Computed values

Zr6N7 in C2/m was studied in r2SCAN meta-GGA, where its magnetic moment per atom equals 0.00 μ_B/atom.